Calculated properties

[r2SCAN meta-GGA] monoclinic K₂Li₂PuS₄ in C2/m: convex hull distance ΔE_hull = 3 meV/atom, E_coh per atom = 3.87 eV per atom, ρ = 3.69 g/cm3, DFT+SOC formation energy = -1.672 eV per atom
[r2SCAN meta-GGA] orthorhombic YMgAl₃ in Cmcm: ε2^inter(3 eV) = 21, ε2^inter(5 eV) = 4.7
[r2SCAN meta-GGA] orthorhombic BaVO₃Cl in Pnma: electron effective mass m* = 3.80 m_e
[r2SCAN meta-GGA] tetragonal Hf₂NiPdCu₂In₂ in P4̄m2: ωp = 3.90 eV, RMS Fermi velocity = 5.13 ×10⁵ m/s, ρλ = 17.2 ×10⁻¹⁶ Ω m², lowest plasma frequency ωp = 3.78 eV, ωp,max = 3.96 eV, figure of merit ρλ along the optimal transport axis = 16.7 ×10⁻¹⁶ Ω m²
[r2SCAN meta-GGA] LaCH in C2/m: reflectivity for light of wavelength 450 nm = 10 %, reflectivity for light of wavelength 550 nm = 46 %, reflectivity for light of wavelength 633 nm = 50 %, reflectivity for light of wavelength 650 nm = 50 %
[r²SCAN+rVV10 shifted to the HSE06 gap] boyleite (ZnSO₄·4H₂O): n (λ = 589 nm, E nearly ⊥ bc) = 1.55, refractive index at 7° from [001] at a wavelength of 589 nm = 1.56, refractive index along the b axis at 589 nm = 1.57
[r²SCAN+U shifted to the HSE06 gap] Ca4Ni3CoSi8O24 in P2: refractive index at 589 nm for light polarized at 34° to a = 1.72, refractive index along the b axis at 589 nm = 1.74, refractive index at 18° from [001] at a wavelength of 589 nm = 1.76
[r²SCAN + spin-orbit coupling] triclinic KNaS₂O₇ in P1̄: energy separation of the spin-split valence bands = 0.00 meV, valence-band linear Rashba/Dresselhaus spin-splitting coefficient = 0.00 eV Å, spin-splitting energy ΔE (CB) = 0.00 meV, spin-splitting strength α in the conduction band = 0.00 eV Å